First-principles data

According to harmonic transition-state theory on RPBE//rev-vdW-DF2, dissociation of adsorbed Ir(acac)(CO)2 into adsorbed Ir(acac)(CO) and CO on Ir(211) holding 4.4 Al adatoms per nm² (1.82 nm² cell, acac: acetylacetonate) (remark: an adsorbed state may be short-lived; only an estimate, as no saddle converged; may be too fast, as any rise to the separated fragments isn't counted) has a decadic logarithm of the forward rate coefficient in s⁻¹ at 200 °C of -1.2, a decadic logarithm of the forward rate coefficient in s⁻¹ at 300 °C of 1.0 and a decadic logarithm of the forward rate coefficient in s⁻¹ at 400 °C of 2.6.
At the harmonic transition-state theory on rev-vdW-DF2 level, decomposition of Zr(CH3)Cl3* to ZrCl3* + CH3* on D0₂₃-structured (I4/mmm) ZrAl3(110) with Al termination (remark: this method missed its lab check on barriers; the saddle has no imaginary mode on a rigid slab) shows a decadic logarithm of the forward rate coefficient in s⁻¹ at 200 °C of 7.1, a decadic logarithm of the forward rate coefficient in s⁻¹ at 300 °C of 8.3, a decadic logarithm of the forward rate coefficient in s⁻¹ at 400 °C of 9.2 and a log₁₀(k_−1/s⁻¹), reverse step, per site with θ = 1 for each reacting adsorbate, T = 300 °C of 11.1.
According to harmonic transition-state theory on RPBE//rev-vdW-DF2, the reaction Co(CO)3(NO)* → Co(CO)2(NO)* + CO* on Si-terminated CoSi2(111) precovered with 3.6 CO per nm² (1.12 nm² cell) (remark: may be too fast, as any rise to the separated fragments isn't counted; the reactant is unbound in this method, so this means little) has a decadic logarithm of the forward rate coefficient in s⁻¹ at 200 °C of 8.4, a decadic logarithm of the forward rate coefficient in s⁻¹ at 300 °C of 9.2 and a decadic logarithm of the forward rate coefficient in s⁻¹ at 400 °C of 9.8.
According to harmonic transition-state theory on rev-vdW-DF2, the reaction Mo((CH3)3CN)2(N(CH3)2)2* → Mo((CH3)3CN)2(CH3NCH2)(N(CH3)2)* + H* on Mo(110) precovered with 4.6 CN per nm² (1.75 nm² cell) (remark: this method missed its lab check on clean surfaces' barriers; the surface itself rearranges; the layer rearranges into a higher form than its reference, and a lower one may exist) has a decadic logarithm of the forward rate coefficient in s⁻¹ at 200 °C of 8.5, a decadic logarithm of the forward rate coefficient in s⁻¹ at 300 °C of 9.4, a decadic logarithm of the forward rate coefficient in s⁻¹ at 400 °C of 10.0 and a log10 of the probability of reaction per impinging gas molecule at 300 °C, provided the layer does not block it of 0.0.
According to harmonic transition-state theory on r2SCAN+rVV10//rev-vdW-DF2, the reaction hfac* → CF3C(O)CC(CF3)O* + H* on Rh(100) (hfac: hexafluoroacetylacetonate) (remark: the same calculation in rev-vdW-DF2 missed its lab check on barriers) has a decadic logarithm of the forward rate coefficient in s⁻¹ at 200 °C of 8.9, a decadic logarithm of the forward rate coefficient in s⁻¹ at 300 °C of 9.6, a decadic logarithm of the forward rate coefficient in s⁻¹ at 400 °C of 10.2 and a log₁₀(k_−1/s⁻¹), reverse step, per site with θ = 1 for each reacting adsorbate, T = 300 °C of 4.7.
According to harmonic transition-state theory on rev-vdW-DF2, CH2C(CH2)NCH* dissociation to CH2C(CH2)N* and CH* on the mixed Ni/Si termination of NiSi(010) (b < a < c setting) (remark: this method missed its lab check on barriers; the saddle has no imaginary mode on a rigid slab) has a decadic logarithm of the forward rate coefficient in s⁻¹ at 200 °C of 1.7, a decadic logarithm of the forward rate coefficient in s⁻¹ at 300 °C of 3.8, a decadic logarithm of the forward rate coefficient in s⁻¹ at 400 °C of 5.2 and a log₁₀(k_−1/s⁻¹), reverse step, per site with θ = 1 for each reacting adsorbate, T = 300 °C of -1.7.
According to harmonic transition-state theory on rev-vdW-DF2, Si3H8* + F* → SiH3SiH2SiH2* + HF* on Mo/Si-terminated tetragonal MoSi2(110) (remark: this method missed its lab check on barriers; an adsorbate has partly split) has a base-10 logarithm of the per-site forward rate constant in s⁻¹ at 200 °C and unit coverages of 0.8, a base-10 logarithm of the per-site forward rate constant in s⁻¹ at 300 °C and unit coverages of 3.0 and a base-10 logarithm of the per-site forward rate constant in s⁻¹ at 400 °C and unit coverages of 4.5.
According to harmonic transition-state theory on r2SCAN+rVV10//rev-vdW-DF2, the reaction ZrF4* + SiI3* → ZrF3* + SiFI3* on Si-terminated ZrSi2(021) (axes c < a < b) (remark: the same calculation in rev-vdW-DF2 missed its lab check on barriers; further bonds break past the saddle) has a base-10 logarithm of the per-site forward rate constant in s⁻¹ at 200 °C and unit coverages of 2.7, a base-10 logarithm of the per-site forward rate constant in s⁻¹ at 300 °C and unit coverages of 4.5, a base-10 logarithm of the per-site forward rate constant in s⁻¹ at 400 °C and unit coverages of 5.9 and a log₁₀(k_−1/s⁻¹), reverse step, per site with θ = 1 for each reacting adsorbate, T = 300 °C of 12.8.
At the harmonic transition-state theory on optB88-vdW//rev-vdW-DF2 level, the reaction Cu(hfac)(cod)* + H* → Cu(cod)* + Hhfac* on Al/Cu-terminated η2-CuAl(001) (axes b < c < a) (Hhfac: hexafluoroacetylacetone (enol), cod: 1,5-cyclooctadiene, hfac: hexafluoroacetylacetonate) (remark: the same calculation in rev-vdW-DF2 missed its lab check on barriers; an adsorbed state has a lower form, perhaps behind a barrier; a lower path, on which other bonds change too, may exist; the path's real top is probably higher; probably too high; only an estimate, as no saddle converged) shows a base-10 logarithm of the per-site forward rate constant in s⁻¹ at 200 °C and unit coverages of -1.9, a base-10 logarithm of the per-site forward rate constant in s⁻¹ at 300 °C and unit coverages of 1.0 and a base-10 logarithm of the per-site forward rate constant in s⁻¹ at 400 °C and unit coverages of 3.0.
At the harmonic transition-state theory on RPBE//rev-vdW-DF2 level, dissociation of adsorbed CH3CH(CH3)NCHCH into CH3C(CH3)NCHCH* and H* on Al-terminated NiAl(100) shows a decadic logarithm of the forward rate coefficient in s⁻¹ at 200 °C of 2.4, a decadic logarithm of the forward rate coefficient in s⁻¹ at 300 °C of 4.1, a decadic logarithm of the forward rate coefficient in s⁻¹ at 400 °C of 5.3 and a log₁₀(k_−1/s⁻¹), reverse step, per site with θ = 1 for each reacting adsorbate, T = 300 °C of 5.5.
At the harmonic transition-state theory on optB88-vdW//rev-vdW-DF2 level, the reaction Ru(acac)2(CO)2* → Ru(acac)(CO)2* + acac* on Al-terminated RuAl(100) precovered with 11.2 H per nm² (1.61 nm² cell, acac: acetylacetonate) (remark: the same calculation in rev-vdW-DF2 missed its lab check on clean surfaces' barriers; the saddle is mainly another motion than the bond's breaking; may be too fast, as any rise to the separated fragments isn't counted) shows a decadic logarithm of the forward rate coefficient in s⁻¹ at 200 °C of 7.0, a decadic logarithm of the forward rate coefficient in s⁻¹ at 300 °C of 8.1 and a decadic logarithm of the forward rate coefficient in s⁻¹ at 400 °C of 8.8.
According to harmonic transition-state theory on optB88-vdW//rev-vdW-DF2, the reaction Ru(CH3)Cp(CO)2* → Ru(CH3)(CO)2* + (Cp)* on Ru(0001) precovered with 7.5 NH per nm² (1.59 nm² cell) (remark: the same calculation in rev-vdW-DF2 missed its lab check on clean surfaces' barriers; the layer has a lower arrangement that the search missed; DFT didn't follow the whole path; an earlier saddle may be higher; may be too fast, as any rise to the separated fragments isn't counted) has a decadic logarithm of the forward rate coefficient in s⁻¹ at 200 °C of -4.2, a decadic logarithm of the forward rate coefficient in s⁻¹ at 300 °C of -1.2, a decadic logarithm of the forward rate coefficient in s⁻¹ at 400 °C of 0.9 and a log10 of the probability of reaction per impinging gas molecule at 300 °C, provided the layer does not block it of -2.7.
At the harmonic transition-state theory on rev-vdW-DF2 level, the TaI4–I bond-breaking step TaI5* → TaI4* + I* on Si-terminated TaSi2(10-12) with 6.5 CH3 nm⁻² preadsorbed (periodic surface cell of 1.53 square nanometres) (remark: this method missed its lab check on clean surfaces' barriers; the surface itself rearranges; an adsorbed state may be short-lived; may be too fast, as any rise to the separated fragments isn't counted) shows a decadic logarithm of the forward rate coefficient in s⁻¹ at 200 °C of 9.6, a decadic logarithm of the forward rate coefficient in s⁻¹ at 300 °C of 10.1 and a decadic logarithm of the forward rate coefficient in s⁻¹ at 400 °C of 10.5.
At the harmonic transition-state theory on optB88-vdW//rev-vdW-DF2 level, the reaction Ti(N(CH3)2)3(Cp)* → Ti(cyclo[CCHCHCHCH])(N(CH3)2)3* + H* on Si-terminated C54-TiSi2(111) precovered with 7.7 CH3 per nm² (periodic surface cell of 1.82 square nanometres) (remark: the same calculation in rev-vdW-DF2 missed its lab check on clean surfaces' barriers; the surface itself rearranges; an adsorbed state may be short-lived; the barrier may be too high, as the path starts above the reactants' lowest state; the layer rearranges into a higher form than its reference, and a lower one may exist; may be too fast, as any rise to the separated fragments isn't counted) shows a decadic logarithm of the forward rate coefficient in s⁻¹ at 200 °C of -21.0, a decadic logarithm of the forward rate coefficient in s⁻¹ at 300 °C of -15.5 and a decadic logarithm of the forward rate coefficient in s⁻¹ at 400 °C of -11.6.
At the harmonic transition-state theory on r2SCAN+rVV10//rev-vdW-DF2 level, WOCl4* → WCl4* + O* on the Si-terminated tetragonal WSi2(112) surface with 4.8 CH3/nm² preadsorbed (periodic surface cell of 1.24 square nanometres) (remark: the same calculation in rev-vdW-DF2 missed its lab check on clean surfaces' barriers; includes a transfer of charge that depends on the cell, and is probably overstated; may be too fast, as any rise to the separated fragments isn't counted) shows a decadic logarithm of the forward rate coefficient in s⁻¹ at 200 °C of 0.7, a decadic logarithm of the forward rate coefficient in s⁻¹ at 300 °C of 2.6 and a decadic logarithm of the forward rate coefficient in s⁻¹ at 400 °C of 4.0.
At the harmonic transition-state theory on optB88-vdW//rev-vdW-DF2 level, the formation of SiH2I* and I* from SiH2I2* on the Co/Si-terminated CoSi(100) slab with CH2CHCH2 preadsorbed at a surface density of 3.4 nm⁻² (periodic surface cell of 1.17 square nanometres) (remark: the same calculation in rev-vdW-DF2 missed its lab check on clean surfaces' barriers; the layer rearranges into a higher form than its reference, and a lower one may exist; it may split as it lands; the barrier may be too high, as the path starts above the reactants' lowest state) shows a decadic logarithm of the forward rate coefficient in s⁻¹ at 200 °C of 5.2, a decadic logarithm of the forward rate coefficient in s⁻¹ at 300 °C of 6.5 and a decadic logarithm of the forward rate coefficient in s⁻¹ at 400 °C of 7.4.
According to harmonic transition-state theory on rev-vdW-DF2, the reaction Cu(hfac)2* + H* → Cu(hfac)* + Hhfac* on Al/Cu-terminated θ-CuAl2(101) (Hhfac: hexafluoroacetylacetone (enol), hfac: hexafluoroacetylacetonate) (remark: this method missed its lab check on barriers; a bond is so stretched that an adsorbate may be little more than its pieces; the barrier may be far too high, as the path may not begin at the reactant's lowest pose; only an estimate, as no saddle converged) has a base-10 logarithm of the per-site forward rate constant in s⁻¹ at 200 °C and unit coverages of -0.2, a base-10 logarithm of the per-site forward rate constant in s⁻¹ at 300 °C and unit coverages of 2.2 and a base-10 logarithm of the per-site forward rate constant in s⁻¹ at 400 °C and unit coverages of 3.9.
According to harmonic transition-state theory on optB88-vdW//rev-vdW-DF2, the fragmentation of adsorbed CH2CCH into CH2C and CH adspecies on Al-terminated Ni2Al3(10-11) (remark: the same calculation in rev-vdW-DF2 missed its lab check on barriers; a much lower path may exist) has a decadic logarithm of the forward rate coefficient in s⁻¹ at 200 °C of -7.4, a decadic logarithm of the forward rate coefficient in s⁻¹ at 300 °C of -3.8, a decadic logarithm of the forward rate coefficient in s⁻¹ at 400 °C of -1.3 and a log₁₀(k_−1/s⁻¹), reverse step, per site with θ = 1 for each reacting adsorbate, T = 300 °C of -11.4.
According to harmonic transition-state theory on rev-vdW-DF2, the reaction Sc(cyclo[CCHCHCHCH])(Me-amd)(Cp)* → Sc(Me-amd)(Cp)* + cyclo[CCHCHCHCH]* on Sc/Si-terminated ScSi(010) (axes c < a < b) (Me-amd: N,N'-dimethylacetamidinate) (remark: this method missed its lab check on barriers; an adsorbate's ring lies on the surface, and has nearly left its metal; the saddle is mainly another motion than the bond's breaking) has a decadic logarithm of the forward rate coefficient in s⁻¹ at 200 °C of 10.4, a decadic logarithm of the forward rate coefficient in s⁻¹ at 300 °C of 10.9 and a decadic logarithm of the forward rate coefficient in s⁻¹ at 400 °C of 11.2.
According to harmonic transition-state theory on optB88-vdW//rev-vdW-DF2, the reaction RuCl4* + Si* → RuCl3* + SiCl* on Ru/Si-terminated CsCl-type RuSi(110) precovered with 14.4 Si per nm² (periodic surface cell of 0.97 square nanometres) (remark: the same calculation in rev-vdW-DF2 missed its lab check on clean surfaces' barriers; the surface itself rearranges; an adsorbed state may be short-lived; only an estimate, as no saddle converged) has a base-10 logarithm of the per-site forward rate constant in s⁻¹ at 200 °C and unit coverages of -18.0, a base-10 logarithm of the per-site forward rate constant in s⁻¹ at 300 °C and unit coverages of -12.3 and a base-10 logarithm of the per-site forward rate constant in s⁻¹ at 400 °C and unit coverages of -8.4.